DFT results

Sc5SiS5 (C2/m), Y substituting for Sc (site 1 of 3), 1 in 20 by optB88-vdW (remark: doubtful: it includes the strain energy of another functional's geometry) -> substitutional energy -0.03 eV